compound & symmetry & case & functional & theoretical energy gap [eV] \\
\hline
monoclinic SnTi$_2$Sr$_2$O$_8$ & C2/m, #12 & - & HSE06 & 4.6 \\
rhombohedral NbTaAgLiO$_6$ & R3, #146 & - & rSCAN & 2.4 \\
monoclinic NiSbAs & P2$_1$/c, #14 & - & optB88-vdW & 0.0 \\
tetragonal SnRh$_3$ & I4/mmm, #139 & -1% (100) biaxial strain & rMS-RPBEl & 0.0 \\
rhombohedral In$_3$Se$_2$SF$_3$ & R32, #155 & - & DSH+SOC & 1.9 \\
tetragonal Sn$_2$PtEuSi & I4mm, #107 & - & LDA+U & 0.0 \\
tetragonal Cd$_4$Ba$_2$P$_2$SbAs & I4mm, #107 & - & r2SCAN & 0.5 \\
Ca2MgSe3 & Cc & - & HSE06 & 3.9 \\
TiGeO4 & I-4m2 & - & optB88-vdW & 2.5 \\
tetragonal Re$_4$Nb & I4/mmm, #139 & - & PBEsol & 0.0 \\
rhombohedral SnMgSe$_2$ & R-3m, #166 & - & GW (G0W0@r²SCAN) & 0.8 \\
rhombohedral Ti$_2$HgZnO$_6$ & R3, #146 & - & HSE06 & 4.0 \\